1. amorphous In-Ga-Zn-O (In:Ga:Zn = 1:4:1), 12 In atoms, quenched, defect-free, sample ID 8: r2SCAN with semicore states (remark: such values missed their lab check, which had only other elements; a learned potential made the glass) average magnitude of the ¹¹⁵In quadrupole coupling constant C_Q over all In atoms 185 MHz, mean absolute ¹¹⁵In quadrupolar coupling constant C_Q over the 3 sites coordinated by 5 O atoms 189 MHz, mean absolute ¹¹⁵In quadrupolar coupling constant C_Q over the 7 sites coordinated by 6 O atoms 166 MHz
2. amorphous In-Ga-Zn-O (In:Ga:Zn = 3:2:1), 36 In atoms, quenched, defect-free, sample ID 5: LAK on r2SCAN geometries (remark: such values missed their lab check, which had only other elements; a learned potential made the glass) average magnitude of the ¹¹⁵In quadrupole coupling constant C_Q over all In atoms 218 MHz, mean absolute ¹¹⁵In quadrupolar coupling constant C_Q over the 3 sites coordinated by 4 O atoms 255 MHz, mean absolute ¹¹⁵In quadrupolar coupling constant C_Q over the 7 sites coordinated by 5 O atoms 261 MHz, mean absolute ¹¹⁵In quadrupolar coupling constant C_Q over the 26 sites coordinated by 6 O atoms 202 MHz
3. amorphous In-Ga-Zn-O (In:Ga:Zn = 1:3:6), 7 In atoms, quenched, defect-free, sample ID 5: r2SCAN with semicore states (remark: such values missed their lab check, which had only other elements; a learned potential made the glass) average magnitude of the ¹¹⁵In quadrupole coupling constant C_Q over all In atoms 223 MHz, mean absolute ¹¹⁵In quadrupolar coupling constant C_Q over the 3 sites coordinated by 5 O atoms 228 MHz, mean absolute ¹¹⁵In quadrupolar coupling constant C_Q over the 4 sites coordinated by 6 O atoms 219 MHz
4. amorphous In-Ga-O with In:Ga = 2:1, 48 In atoms, quenched, defect-free, sample ID 6: LAK on r2SCAN geometries (remark: such values missed their lab check, which had only other elements; a learned potential made the glass) average magnitude of the ¹¹⁵In quadrupole coupling constant C_Q over all In atoms 203 MHz, mean absolute ¹¹⁵In quadrupolar coupling constant C_Q over the 20 sites coordinated by 5 O atoms 204 MHz, mean absolute ¹¹⁵In quadrupolar coupling constant C_Q over the 26 sites coordinated by 6 O atoms 204 MHz
5. amorphous In-Ga-Zn-O (In:Ga:Zn = 1:1:2), defect-free: HSE06 on r2SCAN geometries (remark: such values missed their lab check, which had only other elements; a learned potential made the glass) average absolute indium-115 quadrupole coupling constant C_Q (mean of 8 quenched samples) 219 MHz, lower end of the range of mean ¹¹⁵In C_Q magnitudes across 8 quenched samples 210 MHz, upper end of the range of mean ¹¹⁵In C_Q magnitudes across 8 quenched samples 237 MHz, 1σ dispersion of the mean absolute C_Q(¹¹⁵In) over 8 quenched samples 10 MHz